Relaxed structures from a DFT study of Mn on B's site at the P core of the 30° Shockley partial in BP (F-43m)

They can include metastable forms and reference structures, such as a clean host or a free molecule. Learned potentials proposed many of the starting structures, and made any amorphous part.

The defect in the dipole's cell (B287MnP288, charge +2, net moment 4 μB), relaxed in r2SCAN:
576
Lattice="17.1489 -15.7539 0.7958 16.2748 15.7539 -0.6512 0 0 12.8304" pbc="T T T"
P 10.001 7.538 -0.261
B 11.873 8.187 -0.165
B 22.992 8.182 -0.188
B 13.797 2.931 -0.069
P 13.76 4.903 -0.117
P 19.333 4.908 -0.086
B 15.617 5.555 -0.09
B 21.172 5.568 -0.124
P 15.602 7.523 -0.101
P 21.152 7.521 -0.131
B 17.456 8.172 -0.092
P 17.461 10.137 -0.067
P 11.891 10.165 -0.142
B 13.765 10.806 -0.081
B 19.31 10.786 -0.08
P 17.543 2.288 -0.021
B 19.378 2.948 -0.042
P 19.331 12.75 -0.021
P 13.813 12.774 -0.012
B 15.684 13.43 0.013
B 12.118 0.284 0.073
B 17.626 0.323 0.062
B 21.473 -2.28 0.21
B 10.394 -2.445 0.301
P 10.367 -0.526 0.273
P 23.419 -5.545 0.354
B 8.573 -5.042 0.398
B 25.289 -4.864 0.443
P 8.575 -3.136 0.417
P 25.294 -2.861 0.404
P 6.713 -5.638 0.482
B 4.89 -2.35 0.597
B 27.209 -2.254 0.725
P 4.892 -0.351 0.759
B 3.127 0.337 0.819
P 32.96 -0.337 0.931
B 31.145 0.334 0.974
P 3.349 2.313 0.966
B 5.251 2.958 1.031
P 27.366 -0.287 1.091
P 5.298 4.928 1.099
B 27.602 3.02 1.233
B 7.179 5.56 1.241
P 27.622 4.962 1.266
B 9.066 8.212 1.312
P 9.138 2.206 1.39
P 25.77 2.392 1.415
P 10.952 4.892 1.403
B 23.936 5.604 1.379
P 23.923 7.542 1.389
B 10.988 2.914 1.465
B 22.144 2.965 1.504
P 16.555 4.904 1.523
P 22.106 4.923 1.467
B 12.816 5.554 1.468
B 18.402 5.557 1.517
P 12.807 7.529 1.454
P 18.382 7.518 1.508
B 14.671 8.177 1.498
B 20.227 8.168 1.484
P 14.684 10.148 1.525
P 20.225 10.122 1.506
B 16.544 10.798 1.545
B 20.411 0.332 1.639
P 14.754 2.282 1.566
P 20.318 2.296 1.562
B 16.6 2.94 1.568
P 16.584 12.765 1.61
B 18.436 13.424 1.607
B 16.821 -12.773 1.749
P 7.625 -0.575 1.706
P 13.037 -0.353 1.707
P 18.58 -0.329 1.668
P 24.079 -0.277 1.665
B 14.864 0.317 1.677
P 14.967 -13.436 1.761
P 16.869 -10.807 1.811
B 18.728 -10.154 1.824
P 18.747 -8.185 1.848
B 15.04 -7.535 1.847
P 15.026 -5.574 1.836
B 16.871 -4.917 1.823
P 16.829 -2.952 1.775
B 13.12 -2.321 1.794
B 18.671 -2.294 1.771
B 9.364 0.248 1.757
B 13.189 -10.146 1.859
P 13.195 -8.192 1.88
B 20.609 -7.533 1.885
P 20.604 -5.562 1.868
B 11.334 -4.978 1.913
B 22.464 -4.899 1.925
P 11.309 -3.037 1.888
P 22.433 -2.927 1.86
B 24.285 -2.233 1.919
P 24.349 -8.204 2.018
B 9.5 -7.574 1.979
P 9.493 -5.636 1.993
B 7.64 -2.471 2.021
B 25.764 0.534 1.991
P 26.231 -5.55 2.088
B 5.791 -4.992 2.109
B 28.113 -4.923 2.246
P 5.797 -3.05 2.151
P 28.154 -2.949 2.32
B 5.979 0.292 2.326
B 30.052 -2.315 2.393
P 2.238 -0.342 2.397
B 0.428 0.333 2.433
P 30.241 -0.336 2.562
B 28.461 0.336 2.643
P 6.198 2.26 2.627
P 28.514 2.329 2.785
B 8.122 2.858 2.903
P 8.127 4.868 2.88
B 26.702 5.61 2.891
P 10.001 7.538 2.947
B 24.843 3.111 2.982
P 24.842 5.011 2.979
B 9.999 5.545 2.973
B 11.872 8.187 3.043
B 23.001 8.176 3.02
P 11.955 2.269 3.119
P 23.059 2.332 3.114
B 13.808 2.936 3.146
P 13.763 4.904 3.092
P 19.338 4.908 3.121
B 15.618 5.557 3.117
B 21.178 5.567 3.082
P 15.603 7.524 3.107
P 21.156 7.522 3.076
B 17.458 8.175 3.115
P 17.466 10.141 3.14
P 11.888 10.167 3.068
B 13.761 10.806 3.13
B 19.318 10.791 3.126
B 23.096 0.354 3.216
P 17.549 2.288 3.184
B 19.385 2.946 3.163
P 13.806 12.775 3.202
P 19.35 12.757 3.182
B 15.675 13.429 3.228
P 17.72 -13.437 3.348
P 15.816 -0.334 3.283
P 21.309 -0.316 3.277
B 12.07 0.305 3.295
B 17.647 0.324 3.265
B 14.072 -12.766 3.388
B 19.59 -12.773 3.368
P 14.104 -10.805 3.445
P 19.647 -10.807 3.431
B 15.952 -10.151 3.424
P 15.965 -8.187 3.447
B 17.817 -7.533 3.447
P 17.806 -5.568 3.435
B 14.098 -4.929 3.442
P 14.06 -2.965 3.397
P 19.617 -2.948 3.398
B 15.893 -2.301 3.368
B 21.462 -2.278 3.419
P 10.235 -0.389 3.393
B 21.52 -10.16 3.485
P 21.544 -8.185 3.504
B 12.274 -7.554 3.501
P 12.264 -5.606 3.497
B 19.658 -4.913 3.453
B 10.356 -2.351 3.472
P 10.43 -8.208 3.56
B 23.414 -7.532 3.59
P 23.42 -5.545 3.56
B 8.557 -4.979 3.613
B 25.294 -4.869 3.647
P 8.543 -3.025 3.626
P 25.306 -2.873 3.604
P 6.716 -5.63 3.691
B 4.928 -2.352 3.798
B 27.233 -2.267 3.916
P 5.048 -0.371 3.921
B 25.798 0.529 3.879
B 3.225 0.325 3.986
P 27.477 -0.301 4.193
P 32.932 -0.337 4.165
B 31.113 0.334 4.212
P 3.368 2.307 4.162
B 5.263 2.949 4.226
P 5.304 4.924 4.298
B 27.616 3.025 4.412
B 7.185 5.554 4.439
P 25.793 2.386 4.483
P 27.627 4.964 4.467
B 9.066 8.215 4.519
P 9.114 2.229 4.615
P 10.952 4.897 4.612
B 23.936 5.607 4.613
P 23.925 7.546 4.613
B 10.986 2.92 4.674
B 22.141 2.967 4.723
P 16.559 4.908 4.729
P 22.105 4.926 4.684
B 12.818 5.556 4.676
B 18.405 5.56 4.723
P 12.809 7.53 4.661
P 18.384 7.521 4.715
B 14.674 8.178 4.705
B 20.229 8.171 4.691
P 14.688 10.148 4.732
P 20.227 10.126 4.714
P 24.182 -0.271 4.763
P 14.767 2.287 4.77
P 20.316 2.297 4.777
B 16.61 2.943 4.774
B 16.549 10.799 4.751
P 16.592 12.766 4.813
B 18.448 13.425 4.807
P 13.054 -0.344 4.887
P 18.577 -0.329 4.889
B 14.877 0.322 4.865
B 20.398 0.332 4.868
P 14.959 -13.436 4.978
B 16.814 -12.771 4.964
P 16.865 -10.806 5.021
B 18.725 -10.15 5.033
P 15.029 -5.575 5.045
B 16.872 -4.917 5.031
P 16.831 -2.953 4.983
B 13.124 -2.311 4.992
B 18.671 -2.295 4.981
B 9.274 0.277 4.977
B 13.193 -10.147 5.066
P 13.199 -8.196 5.089
P 18.746 -8.182 5.056
B 15.041 -7.536 5.056
B 20.608 -7.528 5.092
P 20.606 -5.556 5.075
B 11.329 -4.951 5.1
B 22.468 -4.89 5.128
P 11.3 -2.99 5.061
P 22.443 -2.916 5.062
B 24.308 -2.225 5.109
P 24.35 -8.205 5.221
B 9.502 -7.572 5.178
P 9.496 -5.633 5.181
P 26.228 -5.546 5.297
B 5.793 -4.987 5.319
B 7.623 -2.433 5.286
P 5.795 -3.045 5.371
B 28.108 -4.917 5.458
P 28.143 -2.94 5.536
B 30.036 -2.309 5.608
P 2.286 -0.341 5.575
B 0.468 0.333 5.619
B 5.908 0.317 5.569
P 7.614 -0.535 5.669
P 30.154 -0.325 5.799
P 6.182 2.279 5.845
B 28.309 0.358 5.881
P 28.468 2.334 5.998
B 8.117 2.889 6.117
P 8.122 4.889 6.087
B 26.707 5.603 6.098
B 24.905 2.961 6.181
P 24.874 4.933 6.182
B 10.001 5.556 6.179
P 10.003 7.544 6.153
B 11.875 8.19 6.249
B 22.997 8.19 6.227
P 11.974 2.282 6.318
P 23.084 2.313 6.315
P 13.771 4.912 6.299
P 19.337 4.912 6.329
B 15.625 5.562 6.324
B 21.175 5.572 6.291
P 15.607 7.528 6.314
P 21.156 7.527 6.284
B 17.46 8.177 6.322
P 17.467 10.142 6.348
P 11.892 10.167 6.272
B 13.765 10.807 6.333
B 19.317 10.792 6.334
B 23.23 0.358 6.399
P 17.549 2.291 6.392
B 13.822 2.946 6.35
B 19.383 2.95 6.372
P 13.814 12.775 6.404
P 19.342 12.757 6.391
B 15.685 13.431 6.429
P 17.731 -13.436 6.549
P 10.344 -0.361 6.53
P 15.818 -0.333 6.482
P 21.38 -0.317 6.466
B 12.142 0.318 6.47
B 17.64 0.325 6.469
B 14.05 -12.772 6.601
B 19.598 -12.774 6.567
P 19.65 -10.807 6.633
B 15.948 -10.153 6.633
P 17.808 -5.566 6.643
B 14.095 -4.926 6.647
P 14.058 -2.963 6.599
P 19.623 -2.943 6.605
B 15.892 -2.299 6.573
B 21.474 -2.279 6.625
P 14.097 -10.809 6.655
B 21.521 -10.16 6.686
P 15.964 -8.188 6.655
P 21.544 -8.183 6.708
B 12.27 -7.548 6.702
B 17.817 -7.532 6.656
P 12.257 -5.593 6.694
B 19.661 -4.91 6.661
B 10.374 -2.344 6.666
P 10.425 -8.202 6.768
B 23.411 -7.521 6.788
P 23.417 -5.538 6.764
B 8.582 -5.024 6.809
P 8.584 -3.111 6.812
P 25.293 -2.859 6.818
P 6.721 -5.627 6.896
B 25.289 -4.86 6.856
B 4.907 -2.343 7.005
B 27.208 -2.253 7.14
P 4.963 -0.347 7.143
B 3.176 0.337 7.215
P 32.962 -0.336 7.347
B 31.145 0.334 7.391
P 3.356 2.317 7.373
B 5.25 2.965 7.436
P 27.365 -0.286 7.507
P 5.298 4.939 7.504
B 27.601 3.02 7.649
B 7.171 5.6 7.628
P 27.622 4.962 7.682
B 9.066 8.223 7.722
P 9.142 2.271 7.796
P 25.77 2.392 7.831
P 10.963 4.914 7.815
B 23.938 5.609 7.794
P 23.925 7.55 7.804
B 11.007 2.944 7.872
B 22.145 2.967 7.92
P 16.562 4.911 7.938
P 22.107 4.926 7.883
B 12.826 5.568 7.882
B 18.408 5.563 7.932
P 12.813 7.539 7.868
P 18.387 7.524 7.923
B 14.676 8.184 7.913
B 20.233 8.176 7.899
P 20.233 10.133 7.92
P 14.688 10.153 7.94
P 7.694 -0.526 8.027
P 14.773 2.292 7.978
P 20.319 2.298 7.978
B 16.613 2.947 7.984
B 16.549 10.802 7.96
P 16.59 12.769 8.023
B 18.446 13.427 8.019
P 13.091 -0.339 8.084
P 18.582 -0.328 8.083
P 24.078 -0.277 8.081
B 9.409 0.317 8.08
B 14.899 0.326 8.067
B 20.412 0.333 8.055
P 14.967 -13.435 8.177
B 16.82 -12.772 8.165
P 16.869 -10.807 8.226
B 18.728 -10.153 8.239
B 16.872 -4.916 8.238
P 16.83 -2.951 8.189
B 13.131 -2.308 8.198
B 18.673 -2.294 8.186
B 13.189 -10.145 8.275
P 13.196 -8.191 8.294
P 18.747 -8.184 8.263
B 15.04 -7.534 8.262
B 20.608 -7.531 8.3
P 15.027 -5.573 8.251
P 20.603 -5.56 8.283
B 11.332 -4.949 8.305
B 22.463 -4.898 8.339
P 11.308 -2.993 8.263
P 22.433 -2.926 8.275
B 24.285 -2.233 8.335
P 24.344 -8.18 8.417
B 9.5 -7.56 8.396
P 9.494 -5.614 8.406
B 7.657 -2.421 8.403
B 25.763 0.534 8.408
P 26.232 -5.543 8.501
B 5.802 -4.976 8.522
P 5.816 -3.029 8.56
B 28.114 -4.919 8.66
P 28.154 -2.947 8.735
B 6.043 0.312 8.719
B 30.053 -2.313 8.807
P 2.266 -0.339 8.799
B 0.446 0.333 8.84
P 30.241 -0.335 8.977
P 6.199 2.288 9.026
B 28.46 0.337 9.058
P 28.514 2.329 9.2
B 8.085 2.993 9.24
P 8.109 4.95 9.251
B 26.702 5.614 9.305
B 24.843 3.113 9.397
P 24.842 5.013 9.394
B 10.002 5.572 9.378
P 10.005 7.555 9.359
B 23.005 8.186 9.434
P 11.977 2.29 9.518
P 23.058 2.332 9.53
P 13.772 4.917 9.506
P 19.34 4.911 9.537
B 15.625 5.565 9.532
B 21.181 5.571 9.497
P 15.608 7.53 9.522
P 21.159 7.528 9.491
B 11.876 8.197 9.457
B 17.461 8.179 9.53
P 11.891 10.173 9.482
B 13.764 10.81 9.544
B 19.321 10.795 9.54
P 10.412 -0.369 9.62
B 23.095 0.354 9.633
P 17.551 2.29 9.601
B 19.387 2.948 9.579
B 13.822 2.951 9.557
P 17.469 10.144 9.554
P 13.809 12.778 9.616
P 19.358 12.76 9.596
B 15.679 13.431 9.64
P 15.817 -0.333 9.696
P 21.307 -0.316 9.694
B 12.179 0.329 9.653
B 17.647 0.325 9.681
P 17.724 -13.436 9.76
B 14.073 -12.765 9.804
B 19.594 -12.773 9.78
P 19.649 -10.806 9.844
B 15.952 -10.15 9.839
P 14.06 -2.963 9.808
P 19.616 -2.947 9.815
B 15.893 -2.299 9.781
B 21.462 -2.279 9.836
P 14.105 -10.804 9.86
B 21.521 -10.159 9.898
P 15.965 -8.186 9.862
P 21.544 -8.184 9.918
B 12.271 -7.543 9.909
B 17.817 -7.532 9.863
P 12.26 -5.591 9.9
P 17.806 -5.567 9.851
B 14.097 -4.925 9.854
B 19.658 -4.913 9.869
B 10.383 -2.329 9.869
P 10.429 -8.202 9.973
B 23.414 -7.529 10.002
P 23.42 -5.543 9.976
B 8.558 -4.94 10.028
P 8.548 -2.962 10.037
P 25.306 -2.872 10.02
P 6.721 -5.616 10.105
B 25.294 -4.868 10.063
B 4.94 -2.349 10.211
B 27.233 -2.266 10.331
P 5.078 -0.37 10.329
B 25.798 0.53 10.295
B 3.244 0.324 10.392
P 27.477 -0.3 10.608
P 32.94 -0.336 10.574
B 31.118 0.334 10.623
P 3.371 2.307 10.573
B 5.261 2.951 10.639
P 5.304 4.926 10.712
B 27.616 3.026 10.826
P 25.793 2.386 10.898
P 9.039 2.467 10.871
P 27.627 4.965 10.88
B 7.182 5.564 10.851
B 9.066 8.217 10.935
P 10.961 4.918 11.02
B 23.936 5.608 11.027
P 23.924 7.548 11.027
B 10.981 2.944 11.059
B 22.14 2.968 11.138
P 16.558 4.906 11.146
P 22.104 4.926 11.099
B 12.825 5.569 11.089
B 18.403 5.558 11.139
P 12.813 7.538 11.076
P 18.382 7.519 11.13
B 14.676 8.183 11.12
B 20.227 8.168 11.106
P 20.222 10.122 11.13
P 14.689 10.15 11.147
P 24.182 -0.271 11.179
P 14.762 2.286 11.187
P 20.315 2.297 11.194
B 16.606 2.942 11.192
B 16.55 10.8 11.166
P 16.593 12.767 11.227
B 18.45 13.425 11.222
P 13.052 -0.349 11.306
P 18.57 -0.329 11.309
B 14.873 0.32 11.286
B 20.393 0.332 11.286
P 14.961 -13.435 11.391
B 16.817 -12.771 11.377
P 16.867 -10.806 11.435
B 18.727 -10.152 11.449
B 16.87 -4.916 11.447
P 16.827 -2.952 11.399
B 13.127 -2.314 11.406
B 18.669 -2.294 11.397
Mn 9.233 0.324 11.358
B 13.192 -10.143 11.479
P 13.196 -8.189 11.501
P 18.747 -8.183 11.471
B 15.04 -7.534 11.47
B 20.61 -7.53 11.509
P 15.026 -5.573 11.46
P 20.606 -5.558 11.491
B 11.33 -4.95 11.509
B 22.469 -4.893 11.547
P 11.305 -2.994 11.475
P 22.443 -2.918 11.479
B 24.308 -2.226 11.525
P 24.349 -8.2 11.639
B 9.5 -7.565 11.589
P 9.493 -5.622 11.593
P 26.229 -5.545 11.714
B 5.786 -4.994 11.736
B 7.607 -2.43 11.735
P 5.786 -3.055 11.792
B 28.109 -4.916 11.873
P 28.144 -2.939 11.952
B 30.037 -2.309 12.022
P 2.286 -0.342 11.986
B 0.469 0.333 12.029
B 5.82 0.316 12.034
P 30.157 -0.325 12.212
P 7.451 -0.576 12.316
B 28.311 0.358 12.295
P 6.161 2.273 12.265
P 28.469 2.335 12.412
B 8.095 2.874 12.513
P 8.115 4.884 12.511
B 26.707 5.603 12.51
B 24.905 2.961 12.596
P 24.874 4.932 12.596
B 9.998 5.546 12.596
P 11.937 2.256 12.73
P 23.084 2.312 12.73
B 23.229 0.357 12.814
P 15.798 -0.335 12.912
P 21.379 -0.318 12.881
P 17.733 -13.437 12.963
B 14.051 -12.772 13.014
B 19.601 -12.777 12.983
P 19.653 -10.809 13.049
B 15.948 -10.153 13.047
P 14.053 -2.964 13.02
P 19.622 -2.944 13.02
B 15.886 -2.3 12.992
P 14.097 -10.807 13.069
B 21.525 -10.165 13.105
P 15.964 -8.187 13.07
P 21.545 -8.187 13.126
B 12.269 -7.547 13.117
B 17.817 -7.533 13.071
P 12.255 -5.593 13.112
P 17.807 -5.566 13.058
B 14.093 -4.926 13.064
B 19.661 -4.911 13.076
P 10.424 -8.203 13.179
B 23.415 -7.532 13.213
